[HSE] As1 In1 K1 in C2/m: theoretical band gap = 0.91 eV
[HSE] As3 O8 Tl1 in P-3: theoretical band gap = 3.56 eV
[r²SCAN+U] Ba1 Co2 O7 Sn2 in C2/m: theoretical band gap = 1.50 eV
[HSE] Rb2NaMnI6 in R-3m: theoretical band gap = 0.00 eV
[r²SCAN] As12 Ru4 Th1 in Im-3: theoretical band gap = 0.36 eV
[r²SCAN+rVV10] Ga1 Se3 Ti1 in P2_1/m: theoretical band gap = 0.00 eV
[HSE] As1 Cr1 O6 V1 in P4_2nm: theoretical band gap = 2.55 eV
[HSE] NaLiMnSe2 in P3m1: theoretical band gap = 3.13 eV